r²SCAN gives alpha-Li3BO3 a m_h* (4° from c) of 3.0 m0, a m*_h,b of 3.8 m0 and an effective mass of holes at 4° to the bc-plane normal of 16 m0. r²SCAN predicts that Y5CoAg4 (P4/mmm) has a bulk elastic modulus of 72 GPa. r2SCAN+rVV10 gives SnGe2F6 (C2/c) an energy spacing of the two uppermost valence bands of 0.32 eV. r2SCAN+rVV10 gives Hg2SiS4 (I-42m) a shear modulus of 13.6 GPa, an elastic modulus of 36.4 GPa, a lateral contraction ratio ν of 0.34, a theoretical density of 5.47 g/cm3, a modulus of hydrostatic compression of 38.2 GPa and a universal anisotropy index A^U of 1.3.